compound  system  functional  remark  quadrupole coupling C_Q of ¹⁷O [MHz]
amorphous form of InGaZnO4  O atom (bonded to 1 In, 1 Ga and 2 Zn at 1.87 to 2.43 Å), defect-free, melt-quenched sample 8  r²SCAN with semicore states  such values missed their lab check; a learned potential made the glass  -3.33